Calculated properties

| compound | method | remark | molar enthalpy of reaction at 298 K [kJ mol⁻¹] |
|---|---|---|---|
| gas-phase reaction Rh(EtCp)(CO)2 → Rh(CO)2 + EtCp | r2SCAN+rVV10//PBE0-D3(BJ) | not checked against measurements | 366.1 |